First-principles data

We ran DFT (PBEsol) on W2TiSe6 [P-6m2] (remark: doubtful: it includes the strain energy of another functional's geometry) and found that its heat of formation is -0.68 eV per atom.
We ran DFT (LDA) on Zr2Ti2CrN5 [Cm] (spins 120° spiral) and found that its maximum local spin moment is 1.706 μ_B.